an Mg atom dissolved interstitially in amorphous Zn2SiO4 (in the +2 charge state, mean over the most stable site of each cell) was studied in r2SCAN meta-GGA (remark: this method missed its lab check; a learned potential made the glass), where its distance from Mg to its nearest atom equals 2.00 Å.